Simulation summary

Ta3W3Mo2 (space group Immm), +1.2% uniaxial strain along [001] by r2SCAN -> d_max from Ta to its first coordination shell 2.845 Å, average Poisson strain -0.371 %